* AlN, Ca-Mg pair (Ca_Al–Mg_Al), charge -1, spin 1/2, about Cs symmetry, nucleus: Al with 4 N at 1.86 to 1.89 Å, 1.86 Å from the atom with the most spin, mean of 2 alike: DFT-HSE06 (remark: the isotropic part lacks core polarization) isotropic ²⁷Al hyperfine coupling a -29.2 MHz, axial ²⁷Al hyperfine coupling b (A∥ = a + 2b) 0.99 MHz
* alpha-Al2O3, N-Cu pair (N_O–Cu_i), charge +2, spin 1, about C1 symmetry, nucleus: Al with 5 O at 1.81 to 2.03 Å, 1 N at 1.95 Å and 1 Cu at 2.26 Å, 2.26 Å from the atom with the most spin: DD-PBE0 on HSE06 geometries (remark: the isotropic part lacks core polarization) isotropic ²⁷Al hyperfine coupling a -7.76 MHz, axial ²⁷Al hyperfine coupling b (A∥ = a + 2b) 0.92 MHz